Relaxed structures from a DFT study of these cases:
- bis(N,N'-diisopropylacetamidinato)manganese adsorbed on a full inhibitor layer of aniline (bound by aniline → C6H6N* + ½ H2; 4.5 per nm²) on bare TiN(100)
- the reaction [C6H5N]H* + Mn(iPr-amd)2 → [C6H5N]Mn(iPr-amd)* + HiPr-amd (Mn(iPr-amd)2 = bis(N,N'-diisopropylacetamidinato)manganese) at a full inhibitor layer of aniline (bound by aniline → C6H6N* + ½ H2; 4.5 per nm²) on bare TiN(100)
- the reaction Mn(iPr-amd)2 → Mn(iPr-amd)* + iPr-amd* (Mn(iPr-amd)2 = bis(N,N'-diisopropylacetamidinato)manganese) at a full inhibitor layer of aniline (bound by aniline → C6H6N* + ½ H2; 4.5 per nm²) on bare TiN(100)
- bis(N,N'-diisopropylacetamidinato)manganese adsorbed on a full inhibitor layer of aniline (bound by aniline → C6H6N* + ½ H2; 4.5 per nm²), less one molecule per cell, on bare TiN(100)
- the reaction [C6H5N]H* + Mn(iPr-amd)2 → [C6H5N]Mn(iPr-amd)* + HiPr-amd (Mn(iPr-amd)2 = bis(N,N'-diisopropylacetamidinato)manganese) at a full inhibitor layer of aniline (bound by aniline → C6H6N* + ½ H2; 4.5 per nm²), less one molecule per cell, on bare TiN(100)
- the reaction Mn(iPr-amd)2 → Mn(iPr-amd)* + iPr-amd* (Mn(iPr-amd)2 = bis(N,N'-diisopropylacetamidinato)manganese) at a full inhibitor layer of aniline (bound by aniline → C6H6N* + ½ H2; 4.5 per nm²), less one molecule per cell, on bare TiN(100)

They can include metastable forms and reference structures, such as a clean host or a free molecule. Learned potentials proposed many of the starting structures, and made any amorphous part.

A slab (C58H76MnN91Ti80, net moment 5 μB), relaxed in r2SCAN+rVV10 with the first 80 atoms held:
306
Lattice="13.3585 0 0 0 13.3585 0 0 0 32.5" pbc="T T F"
N 0 0 6
N 6.679 0 6
Ti 4.676 0.668 6
Ti 11.355 0.668 6
N 2.672 1.336 6
N 9.351 1.336 6
Ti 0.668 2.004 6
Ti 7.347 2.004 6
N 5.343 2.672 6
N 12.023 2.672 6
Ti 3.34 3.34 6
Ti 10.019 3.34 6
N 1.336 4.008 6
N 8.015 4.008 6
Ti 6.011 4.676 6
Ti 12.691 4.676 6
N 4.008 5.343 6
N 10.687 5.343 6
Ti 2.004 6.011 6
Ti 8.683 6.011 6
N 0 6.679 6
N 6.679 6.679 6
Ti 4.676 7.347 6
Ti 11.355 7.347 6
N 2.672 8.015 6
N 9.351 8.015 6
Ti 0.668 8.683 6
Ti 7.347 8.683 6
N 5.343 9.351 6
N 12.023 9.351 6
Ti 3.34 10.019 6
Ti 10.019 10.019 6
N 1.336 10.687 6
N 8.015 10.687 6
Ti 6.011 11.355 6
Ti 12.691 11.355 6
N 4.008 12.023 6
N 10.687 12.023 6
Ti 2.004 12.691 6
Ti 8.683 12.691 6
Ti 0 0 8.112
Ti 6.679 0 8.112
N 4.676 0.668 8.112
N 11.355 0.668 8.112
Ti 2.672 1.336 8.112
Ti 9.351 1.336 8.112
N 0.668 2.004 8.112
N 7.347 2.004 8.112
Ti 5.343 2.672 8.112
Ti 12.023 2.672 8.112
N 3.34 3.34 8.112
N 10.019 3.34 8.112
Ti 1.336 4.008 8.112
Ti 8.015 4.008 8.112
N 6.011 4.676 8.112
N 12.691 4.676 8.112
Ti 4.008 5.343 8.112
Ti 10.687 5.343 8.112
N 2.004 6.011 8.112
N 8.683 6.011 8.112
Ti 0 6.679 8.112
Ti 6.679 6.679 8.112
N 4.676 7.347 8.112
N 11.355 7.347 8.112
Ti 2.672 8.015 8.112
Ti 9.351 8.015 8.112
N 0.668 8.683 8.112
N 7.347 8.683 8.112
Ti 5.343 9.351 8.112
Ti 12.023 9.351 8.112
N 3.34 10.019 8.112
N 10.019 10.019 8.112
Ti 1.336 10.687 8.112
Ti 8.015 10.687 8.112
N 6.011 11.355 8.112
N 12.691 11.355 8.112
Ti 4.008 12.023 8.112
Ti 10.687 12.023 8.112
N 2.004 12.691 8.112
N 8.683 12.691 8.112
N 13.355 0.005 10.246
Ti 4.688 0.65 10.229
Ti 11.364 0.669 10.238
N 2.676 1.332 10.25
N 9.354 1.331 10.237
Ti 0.673 2.02 10.219
Ti 7.355 2.003 10.228
N 5.341 2.676 10.243
Ti 3.321 3.345 10.226
Ti 10 3.357 10.233
Ti 6.055 4.691 10.227
Ti 12.721 4.679 10.238
N 4.01 5.344 10.248
N 10.689 5.341 10.25
Ti 1.965 6.015 10.226
Ti 8.649 5.998 10.225
Ti 4.7 7.335 10.223
Ti 11.386 7.325 10.22
N 2.68 8.011 10.246
N 9.359 8.007 10.236
Ti 0.673 8.674 10.221
Ti 7.347 8.68 10.227
N 5.336 9.358 10.239
N 12.014 9.354 10.236
Ti 3.308 10.034 10.237
Ti 9.982 10.036 10.217
Ti 12.73 11.35 10.223
Ti 6.051 11.361 10.229
N 10.686 12.025 10.242
Ti 1.982 12.688 10.235
Ti 8.641 12.683 10.216
N 6.672 0.006 10.254
N 12.019 2.679 10.254
N 1.342 4.012 10.251
N 8.02 4 10.259
N 0 6.679 10.255
N 6.681 6.685 10.26
N 1.336 10.682 10.254
N 8.015 10.681 10.251
N 4.009 12.021 10.255
Ti 9.349 1.34 12.233
Ti 5.345 2.662 12.224
Ti 4.019 5.35 12.239
Ti 9.353 8.023 12.209
Ti 5.354 9.344 12.222
Ti 12.031 9.359 12.22
Ti 10.679 12.026 12.224
N 4.646 0.672 12.327
Ti 2.646 1.357 12.279
N 0.659 1.999 12.266
N 7.35 1.999 12.313
Ti 12.05 2.652 12.275
N 3.367 3.34 12.342
N 10.036 3.332 12.348
N 6.01 4.681 12.346
N 12.682 4.677 12.341
Ti 10.689 5.33 12.26
N 2.017 6.026 12.348
N 8.704 6.014 12.33
N 4.66 7.352 12.342
N 11.342 7.363 12.322
Ti 2.663 8.013 12.251
N 0.665 8.665 12.289
N 7.358 8.681 12.316
N 10.027 10.018 12.347
N 6.011 11.346 12.329
N 12.668 11.359 12.348
Ti 3.989 12.032 12.267
N 2.008 12.685 12.331
N 8.691 12.701 12.32
Ti 13.345 13.341 12.299
N 11.34 0.661 12.362
Ti 1.395 4.052 12.43
N 3.349 10.022 12.361
Ti 8.032 3.992 12.523
Ti 6.668 6.676 12.501
Ti 13.317 6.697 12.525
Ti 1.341 10.675 12.48
Ti 8.044 10.668 12.547
Ti 6.66 13.339 12.478
H 10.583 6.452 14.332
H 9.564 1.77 14.429
N 1.058 10.499 14.446
N 6.499 0.105 14.452
N 7.981 3.922 14.499
N 1.444 4.045 14.51
N 13.251 6.7 14.511
N 6.721 6.897 14.493
H 3.2 8.903 14.453
N 8.023 10.765 14.503
H 4.946 4.887 14.58
H 5.032 11.233 14.644
H 0.769 4.78 14.722
H 9.964 8.907 14.699
H 0.241 11.019 14.74
H 7.428 11.572 14.717
H 7.081 0.87 14.788
H 7.488 4.745 14.836
H 7.347 7.655 14.759
C 1.822 1.708 14.919
C 0.956 2.836 14.872
H 0.779 6.971 14.934
C 13.278 0.216 15.027
C 1.305 0.422 15.005
H 2.897 1.878 14.954
C 12.924 2.617 15.107
H 1.972 12.93 15.055
C 12.434 1.331 15.165
H 12.264 3.471 15.239
C 11.02 6.03 15.234
H 12.86 12.591 15.197
H 11.381 1.175 15.34
C 2.517 8.753 15.288
C 4.752 12.019 15.342
C 5.486 13.223 15.349
C 9.004 1.893 15.355
C 1.391 9.592 15.409
C 8.236 3.06 15.528
C 5.143 5.364 15.537
C 12.399 6.192 15.466
C 6.085 6.413 15.607
C 9.65 9.345 15.644
C 8.642 10.33 15.648
H 9.111 5.518 16.028
H 9.696 0.035 16.181
C 10.173 5.553 16.225
H 3.772 7.297 16.215
C 2.883 7.899 16.322
C 3.816 11.756 16.339
C 5.184 0.808 16.352
C 9.147 0.953 16.368
H 5.734 1.743 16.368
H 3.314 10.799 16.352
H 3.765 4.106 16.573
C 0.632 9.493 16.596
C 4.503 4.895 16.675
C 12.882 5.797 16.732
H 13.104 10.112 16.702
C 7.732 3.295 16.829
H 11.058 8.204 16.78
C 10.281 8.958 16.819
H 0.584 5.894 16.934
C 6.374 6.943 16.885
C 8.283 10.884 16.899
H 7.496 11.632 16.929
H 7.176 4.207 17.018
H 7.106 7.743 16.966
C 4.232 0.544 17.318
C 3.542 12.692 17.326
H 2.046 2.654 17.501
C 10.665 5.17 17.464
C 2.14 7.838 17.492
C 8.584 1.174 17.618
C 1.007 8.642 17.616
H 0.015 1.221 17.734
C 12.032 5.299 17.704
C 7.908 2.373 17.844
H 11.969 12.522 17.843
C 4.789 5.442 17.921
H 0.346 12.147 17.875
C 5.736 6.462 18.014
C 9.929 9.531 18.036
H 4.035 1.279 18.089
C 8.919 10.492 18.063
H 2.804 12.49 18.094
H 9.998 4.789 18.226
H 2.446 7.18 18.295
H 8.686 0.435 18.403
H 0.66 3.254 18.383
C 12.89 12.623 18.425
C 1.708 2.976 18.491
H 0.406 8.602 18.519
C 13.212 0.726 18.701
H 12.44 5.013 18.668
H 11.145 1.404 18.778
H 7.486 2.579 18.822
H 2.277 3.858 18.778
H 4.283 5.091 18.811
H 10.428 9.227 18.948
H 5.975 6.892 18.98
H 3.31 10.193 19.036
H 8.623 10.941 19.005
C 12.041 1.414 19.404
H 4.209 3.093 19.407
H 12.756 12.083 19.368
N 1.062 0.794 19.502
C 1.878 1.845 19.467
H 4.456 8.92 19.468
H 5.154 11.954 19.465
H 12.278 2.454 19.64
C 3.718 9.619 19.872
H 6.255 10.641 19.905
H 5.505 1.185 20.235
H 11.82 0.901 20.344
N 2.887 1.75 20.334
H 2.898 9.043 20.308
C 5.503 11.332 20.294
C 3.972 2.705 20.409
C 5.216 1.986 20.919
C 4.334 10.563 20.902
H 6.053 2.678 21.026
H 2.736 4.415 20.952
H 5.97 11.981 21.038
Mn 2.235 13.229 20.969
C 3.619 3.885 21.316
H 4.447 4.596 21.383
N 3.335 11.495 21.387
H 4.727 9.962 21.732
H 5.012 1.536 21.895
H 3.395 3.519 22.321
C 2.676 11.324 22.53
H 12.502 11.77 22.747
N 1.791 12.291 22.773
H 2.854 9.22 22.911
H 13.318 0.787 23.264
C 2.933 10.164 23.453
H 13.319 10.383 23.471
C 13.024 11.42 23.642
H 3.945 10.219 23.857
C 0.885 12.306 23.901
C 0.459 0.388 24.152
H 2.233 10.145 24.284
H 1.327 1.016 24.36
H 12.326 11.446 24.482
H 1.391 11.946 24.809
H 13.127 0.453 24.994

A slab (C42H42N87Ti80), relaxed in r2SCAN+rVV10 with the first 80 atoms held:
251
Lattice="13.3585 0 0 0 13.3585 0 0 0 27.5" pbc="T T F"
N 0 0 6
N 6.679 0 6
Ti 4.676 0.668 6
Ti 11.355 0.668 6
N 2.672 1.336 6
N 9.351 1.336 6
Ti 0.668 2.004 6
Ti 7.347 2.004 6
N 5.343 2.672 6
N 12.023 2.672 6
Ti 3.34 3.34 6
Ti 10.019 3.34 6
N 1.336 4.008 6
N 8.015 4.008 6
Ti 6.011 4.676 6
Ti 12.691 4.676 6
N 4.008 5.343 6
N 10.687 5.343 6
Ti 2.004 6.011 6
Ti 8.683 6.011 6
N 0 6.679 6
N 6.679 6.679 6
Ti 4.676 7.347 6
Ti 11.355 7.347 6
N 2.672 8.015 6
N 9.351 8.015 6
Ti 0.668 8.683 6
Ti 7.347 8.683 6
N 5.343 9.351 6
N 12.023 9.351 6
Ti 3.34 10.019 6
Ti 10.019 10.019 6
N 1.336 10.687 6
N 8.015 10.687 6
Ti 6.011 11.355 6
Ti 12.691 11.355 6
N 4.008 12.023 6
N 10.687 12.023 6
Ti 2.004 12.691 6
Ti 8.683 12.691 6
Ti 0 0 8.112
Ti 6.679 0 8.112
N 4.676 0.668 8.112
N 11.355 0.668 8.112
Ti 2.672 1.336 8.112
Ti 9.351 1.336 8.112
N 0.668 2.004 8.112
N 7.347 2.004 8.112
Ti 5.343 2.672 8.112
Ti 12.023 2.672 8.112
N 3.34 3.34 8.112
N 10.019 3.34 8.112
Ti 1.336 4.008 8.112
Ti 8.015 4.008 8.112
N 6.011 4.676 8.112
N 12.691 4.676 8.112
Ti 4.008 5.343 8.112
Ti 10.687 5.343 8.112
N 2.004 6.011 8.112
N 8.683 6.011 8.112
Ti 0 6.679 8.112
Ti 6.679 6.679 8.112
N 4.676 7.347 8.112
N 11.355 7.347 8.112
Ti 2.672 8.015 8.112
Ti 9.351 8.015 8.112
N 0.668 8.683 8.112
N 7.347 8.683 8.112
Ti 5.343 9.351 8.112
Ti 12.023 9.351 8.112
N 3.34 10.019 8.112
N 10.019 10.019 8.112
Ti 1.336 10.687 8.112
Ti 8.015 10.687 8.112
N 6.011 11.355 8.112
N 12.691 11.355 8.112
Ti 4.008 12.023 8.112
Ti 10.687 12.023 8.112
N 2.004 12.691 8.112
N 8.683 12.691 8.112
N 13.356 0.009 10.243
Ti 4.697 0.644 10.221
Ti 11.355 0.679 10.237
N 2.676 1.328 10.25
Ti 0.671 2.031 10.244
Ti 7.36 1.988 10.242
N 5.345 2.67 10.243
Ti 3.321 3.342 10.21
Ti 10.007 3.357 10.233
Ti 6.049 4.683 10.22
Ti 12.714 4.671 10.24
N 4.005 5.342 10.236
Ti 1.951 6.004 10.224
Ti 8.643 6.009 10.238
Ti 4.714 7.329 10.217
Ti 11.384 7.323 10.239
N 2.68 8.01 10.235
N 9.36 8.008 10.243
Ti 0.669 8.696 10.217
Ti 7.349 8.684 10.22
N 5.334 9.359 10.234
N 12.011 9.35 10.239
Ti 3.305 10.044 10.219
Ti 9.989 10.032 10.216
Ti 12.726 11.345 10.215
Ti 6.048 11.37 10.224
N 4.01 12.022 10.239
N 10.686 12.026 10.25
Ti 1.986 12.674 10.233
Ti 8.647 12.679 10.231
N 6.681 0.003 10.26
N 9.354 1.332 10.251
N 12.021 2.677 10.255
N 1.341 4.008 10.259
N 8.017 4 10.259
N 10.684 5.344 10.257
N 6.679 6.683 10.251
N 13.353 6.684 10.255
N 1.335 10.688 10.257
N 8.015 10.683 10.259
Ti 5.343 2.643 12.225
Ti 4.024 5.332 12.215
Ti 2.671 8.022 12.207
Ti 9.349 8.012 12.232
Ti 5.341 9.354 12.205
Ti 12.026 9.362 12.228
Ti 3.981 12.03 12.247
Ti 10.684 12.018 12.234
Ti 13.354 13.346 12.246
N 4.656 0.665 12.333
Ti 2.676 1.356 12.255
Ti 9.366 1.356 12.267
N 7.345 1.993 12.345
Ti 12.048 2.655 12.312
N 3.376 3.321 12.287
N 10.028 3.33 12.28
N 5.992 4.66 12.335
N 12.701 4.68 12.316
Ti 10.686 5.314 12.286
N 2.015 6.047 12.31
N 4.665 7.349 12.336
N 0.672 8.698 12.285
N 7.332 8.686 12.293
N 3.352 10.011 12.349
N 10.041 10.02 12.337
N 6 11.35 12.296
N 12.672 11.368 12.331
N 11.36 0.657 12.359
N 0.678 2.004 12.384
Ti 7.977 4.049 12.421
N 8.677 6.024 12.359
N 11.345 7.351 12.361
N 2.002 12.686 12.372
N 8.698 12.677 12.364
Ti 1.364 4.018 12.465
Ti 13.334 6.721 12.512
Ti 1.321 10.69 12.542
Ti 8.036 10.667 12.538
Ti 6.659 13.335 12.529
Ti 6.646 6.713 12.557
H 4.7 11.43 14.258
N 1.844 4.266 14.415
N 6.628 6.661 14.514
N 0.055 6.812 14.494
N 7.925 10.291 14.476
N 1.117 10.45 14.501
N 6.587 13.338 14.502
H 1.912 1.605 14.623
N 7.984 3.942 14.56
H 2.089 5.241 14.558
H 4.361 8.127 14.601
H 11.411 8.635 14.568
H 7.336 9.479 14.644
H 0.864 13.104 14.601
H 1.113 9.462 14.743
H 7.313 3.21 14.788
H 7.314 5.935 14.758
H 0.699 6.093 14.808
H 9.674 12.281 14.817
H 7.318 0.557 14.905
C 9.239 3.557 14.909
C 11.963 2.782 14.977
C 11.602 4.139 14.996
C 10.277 4.531 14.953
H 12.38 4.886 15.029
H 10.005 5.584 15.009
C 10.947 1.83 15.138
C 9.613 2.203 15.132
H 13.008 2.507 15.056
H 11.216 0.786 15.26
H 8.847 1.454 15.305
C 2.55 2.129 15.337
C 2.54 3.535 15.347
C 4.846 11.815 15.263
C 11.742 8.262 15.535
C 0.583 12.594 15.521
C 5.875 12.742 15.511
C 5.861 6.952 15.619
C 12.774 7.313 15.607
C 4.681 7.722 15.555
C 0.728 11.197 15.587
C 8.396 10.769 15.671
C 9.343 11.807 15.74
H 3.309 10.57 16.04
H 3.188 0.335 16.318
C 3.224 1.416 16.322
C 4.105 11.256 16.29
C 3.271 4.192 16.357
H 3.297 5.279 16.369
H 0.169 1.052 16.577
H 2.987 8.51 16.598
H 10.331 9.462 16.593
C 0.227 13.332 16.642
C 3.907 7.943 16.686
C 11.111 8.72 16.68
H 7.198 9.419 16.849
C 0.489 10.581 16.833
C 6.241 6.467 16.89
C 13.144 6.854 16.89
H 0.583 9.503 16.911
C 7.949 10.204 16.883
C 6.157 13.024 16.862
H 7.153 5.883 16.97
H 0.585 6.121 16.972
C 9.845 12.228 16.963
H 10.601 13.003 17
H 6.976 0.341 17.093
C 3.91 2.083 17.329
C 3.935 3.475 17.332
C 4.381 11.571 17.614
C 4.29 7.446 17.925
C 11.473 8.243 17.934
C 0.125 11.322 17.941
C 5.43 12.445 17.886
C 13.35 12.706 17.859
C 5.476 6.72 18.014
C 12.5 7.308 18.029
H 4.417 1.522 18.099
H 4.476 4.01 18.103
C 8.447 10.64 18.097
C 9.406 11.649 18.15
H 3.798 11.133 18.415
H 13.08 13.29 18.731
H 3.68 7.626 18.802
H 10.966 8.607 18.819
H 13.299 10.811 18.879
H 5.686 12.682 18.913
H 5.801 6.332 18.974
H 12.805 6.927 18.998
H 8.081 10.187 19.012
H 9.809 11.98 19.099

A slab (C58H76MnN91Ti80, net moment 5 μB), relaxed in r2SCAN+rVV10 with the first 80 atoms held:
306
Lattice="13.3585 0 0 0 13.3585 0 0 0 32.5" pbc="T T F"
N 0 0 6
N 6.679 0 6
Ti 4.676 0.668 6
Ti 11.355 0.668 6
N 2.672 1.336 6
N 9.351 1.336 6
Ti 0.668 2.004 6
Ti 7.347 2.004 6
N 5.343 2.672 6
N 12.023 2.672 6
Ti 3.34 3.34 6
Ti 10.019 3.34 6
N 1.336 4.008 6
N 8.015 4.008 6
Ti 6.011 4.676 6
Ti 12.691 4.676 6
N 4.008 5.343 6
N 10.687 5.343 6
Ti 2.004 6.011 6
Ti 8.683 6.011 6
N 0 6.679 6
N 6.679 6.679 6
Ti 4.676 7.347 6
Ti 11.355 7.347 6
N 2.672 8.015 6
N 9.351 8.015 6
Ti 0.668 8.683 6
Ti 7.347 8.683 6
N 5.343 9.351 6
N 12.023 9.351 6
Ti 3.34 10.019 6
Ti 10.019 10.019 6
N 1.336 10.687 6
N 8.015 10.687 6
Ti 6.011 11.355 6
Ti 12.691 11.355 6
N 4.008 12.023 6
N 10.687 12.023 6
Ti 2.004 12.691 6
Ti 8.683 12.691 6
Ti 0 0 8.112
Ti 6.679 0 8.112
N 4.676 0.668 8.112
N 11.355 0.668 8.112
Ti 2.672 1.336 8.112
Ti 9.351 1.336 8.112
N 0.668 2.004 8.112
N 7.347 2.004 8.112
Ti 5.343 2.672 8.112
Ti 12.023 2.672 8.112
N 3.34 3.34 8.112
N 10.019 3.34 8.112
Ti 1.336 4.008 8.112
Ti 8.015 4.008 8.112
N 6.011 4.676 8.112
N 12.691 4.676 8.112
Ti 4.008 5.343 8.112
Ti 10.687 5.343 8.112
N 2.004 6.011 8.112
N 8.683 6.011 8.112
Ti 0 6.679 8.112
Ti 6.679 6.679 8.112
N 4.676 7.347 8.112
N 11.355 7.347 8.112
Ti 2.672 8.015 8.112
Ti 9.351 8.015 8.112
N 0.668 8.683 8.112
N 7.347 8.683 8.112
Ti 5.343 9.351 8.112
Ti 12.023 9.351 8.112
N 3.34 10.019 8.112
N 10.019 10.019 8.112
Ti 1.336 10.687 8.112
Ti 8.015 10.687 8.112
N 6.011 11.355 8.112
N 12.691 11.355 8.112
Ti 4.008 12.023 8.112
Ti 10.687 12.023 8.112
N 2.004 12.691 8.112
N 8.683 12.691 8.112
N 13.357 0.009 10.239
Ti 4.697 0.652 10.221
Ti 11.349 0.683 10.229
N 2.677 1.33 10.235
N 9.352 1.331 10.243
Ti 0.672 2.037 10.233
N 5.345 2.673 10.242
N 12.015 2.685 10.247
Ti 3.319 3.348 10.22
Ti 9.982 3.352 10.223
Ti 6.063 4.672 10.225
Ti 12.723 4.681 10.248
N 4.009 5.339 10.24
N 10.684 5.346 10.242
Ti 1.953 5.999 10.228
Ti 8.634 5.997 10.228
Ti 4.709 7.323 10.216
Ti 11.389 7.334 10.221
N 2.679 8.006 10.242
N 9.358 8.004 10.244
Ti 0.667 8.679 10.234
Ti 7.351 8.682 10.215
N 5.334 9.356 10.235
N 12.013 9.352 10.236
Ti 3.298 10.036 10.233
Ti 9.983 10.036 10.219
Ti 12.734 11.337 10.23
Ti 6.055 11.364 10.231
N 4.013 12.019 10.24
N 10.69 12.026 10.244
Ti 1.992 12.675 10.227
Ti 8.651 12.689 10.224
N 6.68 0.008 10.264
Ti 7.364 2.007 10.252
N 1.339 4.008 10.262
N 8.013 4.004 10.251
N 6.678 6.68 10.258
N 13.355 6.68 10.277
N 1.335 10.682 10.265
N 8.017 10.686 10.251
Ti 2.68 1.353 12.235
Ti 5.355 2.667 12.233
N 10.001 3.35 12.246
Ti 4.008 5.33 12.218
Ti 10.673 5.35 12.227
Ti 2.674 8.017 12.222
Ti 9.341 8.021 12.222
Ti 5.357 9.342 12.207
Ti 12.024 9.345 12.22
Ti 3.974 12.023 12.241
Ti 10.69 12.027 12.226
Ti 13.356 13.355 12.229
N 4.641 0.667 12.305
N 11.359 0.663 12.309
Ti 9.361 1.338 12.279
N 0.661 2.002 12.34
N 7.343 2.007 12.349
Ti 12.037 2.673 12.284
N 3.37 3.325 12.317
N 2.021 6.012 12.345
N 4.661 7.348 12.299
N 11.329 7.35 12.332
N 0.666 8.684 12.3
N 7.35 8.684 12.274
N 6.019 11.344 12.326
N 8.702 12.693 12.332
N 6.018 4.665 12.366
N 12.687 4.699 12.384
N 8.681 6.026 12.372
N 3.351 10.002 12.367
N 10.024 10.012 12.355
N 12.683 11.354 12.388
N 1.998 12.696 12.356
Ti 1.375 3.996 12.507
Ti 6.641 6.679 12.499
Ti 8.053 10.673 12.541
Ti 6.652 13.341 12.477
Ti 13.333 6.654 12.591
Ti 1.319 10.7 12.57
Ti 8.037 4.011 12.735
H 4.981 11.33 14.234
H 1.902 1.257 14.268
H 0.255 8.082 14.438
N 6.44 0.198 14.462
N 1.592 3.962 14.506
H 3.856 6.353 14.451
N 6.501 7 14.48
N 7.961 10.605 14.504
N 8.428 3.846 14.6
N 0 7.099 14.558
N 1.447 10.539 14.577
H 6.796 1.09 14.786
H 5.13 2.836 14.784
C 9.534 3.05 14.836
H 10.899 4.715 14.772
H 7.387 7.381 14.802
H 2.182 9.866 14.785
H 10.629 10.328 14.758
H 6.978 10.713 14.752
H 12.943 3.321 14.9
C 10.82 3.634 14.864
H 1.46 4.886 14.911
H 12.903 12.368 14.866
C 9.479 1.64 14.992
C 11.964 2.862 14.951
H 5.695 4.522 14.993
H 8.524 1.137 15.067
C 11.883 1.484 15.096
C 10.634 0.877 15.156
H 12.805 0.934 15.183
C 2.132 1.683 15.242
H 3.981 4.103 15.208
H 9.082 6.652 15.169
C 5.021 11.749 15.233
C 4.195 6.921 15.308
H 10.538 13.165 15.321
C 5 3.766 15.363
C 5.546 7.311 15.417
H 10.357 7.864 15.439
C 1.893 3.05 15.492
C 5.784 12.91 15.467
C 10.099 10.526 15.685
C 8.7 10.674 15.66
C 1.023 11.111 15.758
C 0.035 12.103 15.798
H 12.841 4.794 15.924
C 13.282 6.895 15.921
C 9.848 7 15.875
H 7.092 2.857 15.99
H 10.602 6.215 15.979
H 3.961 10.101 16.037
H 2.682 13.127 16.014
H 2.27 6.815 16.219
C 2.485 0.804 16.256
C 3.288 7.163 16.327
H 0.26 8.961 16.345
C 4.457 11.032 16.269
C 13.057 5.654 16.531
Mn 8.392 4.652 16.581
C 5.901 8.011 16.589
H 6.919 8.365 16.686
C 1.992 3.455 16.837
C 5.272 3.463 16.827
C 0.157 7.981 16.786
C 5.886 13.327 16.807
N 6.702 3.165 16.882
H 11.857 10.406 16.886
C 10.791 10.576 16.886
H 6.971 10.947 16.91
C 8.049 10.879 16.895
H 12.236 0.078 17.011
H 6.508 0.822 17.021
H 2.252 9.878 17.023
C 1.547 10.698 17.002
C 13.002 12.677 17
H 4.693 2.582 17.119
H 1.853 4.501 17.065
H 8.735 8.294 17.136
C 9.287 7.353 17.247
H 5.572 5.501 17.458
C 3.677 7.806 17.496
C 2.541 1.229 17.577
C 4.995 8.232 17.608
C 4.565 11.466 17.584
H 3.932 4.9 17.724
N 8.435 6.259 17.738
C 4.983 4.63 17.753
H 11.195 8.228 17.758
C 5.282 12.63 17.836
H 10.369 0.784 17.851
C 2.27 2.563 17.856
N 8.665 2.872 17.899
H 11.295 3.153 17.928
C 13.196 5.496 17.905
C 7.397 2.699 17.998
C 0.297 7.821 18.149
C 10.142 10.833 18.087
C 8.76 10.982 18.078
C 10.453 7.574 18.198
C 1.146 11.269 18.195
C 0.194 12.28 18.208
H 13.066 4.509 18.327
H 2.965 7.957 18.298
H 2.78 0.526 18.363
H 10.92 6.613 18.407
H 4.111 10.907 18.39
H 5.323 8.764 18.491
C 0.17 6.562 18.728
H 8.994 0.332 18.841
C 9.886 0.96 18.813
H 5.255 4.392 18.782
H 7.89 8.559 18.816
H 0.493 8.694 18.762
H 5.611 1.974 18.938
H 2.316 2.931 18.877
C 10.808 3.297 18.897
H 5.394 12.98 18.856
C 9.558 2.44 18.968
H 10.55 4.352 19.008
C 7.99 6.383 19.035
H 10.706 10.887 19.01
H 8.22 11.159 19.003
H 10.141 8.019 19.142
H 1.586 10.918 19.123
H 13.237 12.744 19.134
C 6.656 2.164 19.169
H 7.12 1.243 19.522
H 10.562 0.629 19.605
C 7.736 7.788 19.564
H 11.514 3.022 19.684
N 7.75 5.337 19.768
H 0.284 6.423 19.796
H 9.067 2.617 19.934
H 6.701 7.846 19.902
H 6.724 2.903 19.965
H 8.363 8.022 20.425
H 5.62 4.381 21.184
C 7.446 5.565 21.178
H 6.928 6.518 21.347
H 9.418 6.393 21.598
H 7.05 3.521 21.8
C 6.54 4.487 21.762
H 9.289 4.65 21.823
C 8.763 5.598 21.96
H 6.265 4.748 22.787
H 8.589 5.749 23.029
